Computed values

According to r²SCAN, Y2Ag3 intermetallic (I4/mmm, no. 139) has an Y 4d contribution to N(E_F) in states per eV per Y atom of 0.98 and an Ag 4d contribution to N(E_F) in states per eV per Ag atom of 0.049.